Simulation summary

NH2NH* on CH2CHCH2-precovered Mo(321), 2.7 CH2CHCH2 nm⁻², slab cell with a surface area of 1.11 nm² by rev-vdW-DF2 → net Bader charge on the adsorbate -0.47 e, work function change on adsorption -0.43 eV, highest harmonic wavenumber of the adsorbate 3376 cm-1
α-cristobalite SiO2(101) with 4.9 NH2 per nm², etch step (*O)2SiF2 + HF(g) + HF(g) → (*O)SiF3 + *OH + HF(g) (HF breaking the Si-O back bond, with a second HF as the proton's relay; once the site has reacted with 1 HF), 1.63 nm² cell by HSE06-D3(BJ)//r2SCAN+rVV10 (remark: r2SCAN+rVV10 missed its lab check on barriers; a higher saddle may lie on the way; the surface is metastable, as it has a lower form) → activation barrier (from the adsorbed state) 1.49 eV, transition-state energy (relative to the separated reactants) 0.23 eV, reverse barrier (from the adsorbed products) 0.84 eV
HfO2:Sc (Pca2₁, 6.25% cation-site substitution, 1.56% of O sites vacant for charge balance), +2% biaxially strained (111) film, disorder represented by a single Hf30Sc2O63 SQS, concerted polarization flip, polar and spacer layers exchanging roles by HSE06 on r2SCAN+rVV10 geometries (remark: another path to the same state is lower) → computed band gap (at the transition state) 5.37 eV
monoclinic hafnium(IV) oxide in No. 14, Ti_Hf-In_Hf associate, lowest-energy configuration for each charge state by HSE06 (remark: the pair may not be bound; not checked against measurements) → relaxation volume (charge -3, Fermi level at the valence band top) 8.1 Å³, relaxation volume (charge -3, Fermi level at the conduction band bottom) 8.0 Å³
extra Rh atom in organosilicate glass (SiCOH) with one methyl group to three Si, q = -1, EF = Eg/2 above the VBM, average of the lowest-energy sites of all cells by r2SCAN (remark: not checked against measurements; the glass is a bond-switching model) → solution energy (against bulk Rh) 4.70 eV, solution energy (against a free Rh atom) -0.70 eV
germanium in No. 227, undissociated screw dislocation with interstitial F at its core,, Burgers vector 1/2⟨110⟩, line along ⟨110⟩, core structure: glide set, reconstructed with a double period, one defect per 16.1 Å of line by HSE06 on r2SCAN geometries (remark: not checked against measurements; an electronic state is unsure) → most stable charge state (at the core, Fermi level 48% of the way up the gap) 1 e, most stable charge state (in the bulk, Fermi level 48% of the way up the gap) -1 e, transition level above the bulk valence band (+1/-1, in the bulk) 0.14 eV
ordered Hf0.5Zr0.5O2 in No. 7, N_O defect, O site, 2 Hf + 2 Zr neighbours at a mean 2.19 Å, net moment 0 μB at charge +5 and 1 μB at charge +4, metastable form at charge +5 by HISS (remark: it has rearranged away from the named sites; one charge is never the lowest (negative U); an unsure charge correction; a lower structure may be missing) → mass-weighted displacement ΔQ between the charge states (+5/+4) 3.04 amu^½ Å, largest displacement of an atom between the charge states (+5/+4) 0.19 Å
carbon-depositing step CNH* → NH* + C* on aluminum-terminated Ni2Al3(10-11) by RPBE//rev-vdW-DF2 (remark: not checked against measurements) → reaction energy (each species adsorbed separately) -1.55 eV
solid Fe(tmeda)(hfac)2, molecular crystal, space group C2/c, 2 formula units per primitive cell by rev-vdW-DF2 (remark: this method missed its lab check on differences between like compounds; this functional's sublimation energies depend on the pseudopotentials) → sublimation enthalpy at 298 K 120.0 kJ/mol
gaseous CoCl2Br, name: bromodichlorocobalt by G0W0@ωB97X-D3(BJ)//ωB97X-D3(BJ) (remark: not checked against measurements) → binding energy of occupied level 13 (counted from the highest, with levels of like energy grouped) 13.1 eV, binding energy of occupied level 14 (counted from the highest, with levels of like energy grouped) 13.2 eV, binding energy of occupied level 15 (counted from the highest, with levels of like energy grouped) 13.5 eV, binding energy of occupied level 16 (counted from the highest, with levels of like energy grouped) 14.0 eV, binding energy of occupied level 17 (counted from the highest, with levels of like energy grouped) 14.2 eV, binding energy of occupied level 18 (counted from the highest, with levels of like energy grouped) 15.7 eV
In-Ga-Zn oxide (amorphous, 5:1:3 metal atomic ratio), O atom (bonded to 4 In; 3.95 Å from the defect) at an O vacancy (charge 0; the missing O was bonded to 3 In and 1 Zn; nearest metals Zn at 1.7 Å, In at 2.0 Å, In at 2.2 Å, In at 2.8 Å and Zn at 3.0 Å) by LAK on r2SCAN geometries (remark: such values missed their lab check; a learned potential made the glass; it may ionize in a larger cell) → quadrupole coupling C_Q of ¹⁷O -2.12 MHz
amorphous InGaO_x (In/Ga = 1/2), O atom (bonded to 1 In and 2 Ga; 2.90 Å from the defect) (the lower in shift of 2 such) at an O vacancy holding two H (charge 0; as two H on metals; the missing O was bonded to 2 In and 1 Ga; nearest metals Ga at 1.9 Å, Ga at 2.7 Å, In at 2.9 Å, Ga at 3.2 Å and In at 3.3 Å) by r2SCAN (remark: not checked against measurements; a learned potential made the glass; with the core hole its sign may differ) → initial-state O 1s binding-energy shift (relative to its element's mean in the defect-free film) -0.71 eV, initial-state O 1s binding-energy shift (relative to the same atom without the defect) -0.31 eV